Calculated properties

alpha-cristobalite SiO2 (101) surface carrying 4.9 × 10¹⁴ single silanols/cm², band of the O-H stretch of hydrogen-bonded OH bonded to Si (the higher in wavenumber of 2 such; one mode per cell) at the reacting site before the step O-Mo(NMe2)3* → O-MoH(NMe2)2* + MeN=CH2 (earlier: Mo(NMe2)4 binds at O-H and loses NMe2 as HNMe2), 1.6 nm² cell by PBEsol (remark: not checked against measurements) → IR intensity per cell with the field normal to the surface 15 km/mol